Simulation summary

## CF4 adsorbed on hydroxylated bixbyite In2O3(111), with 3.4 bridging OH per nm², coverage 0.56 per nm², intact
r2SCAN+rVV10 results
shortest adsorbate-surface F(ads)···In(surf) contact (non-bonded): 2.94 angstrom
largest-magnitude change in C-F bond length on adsorption (signed): -0.005 angstrom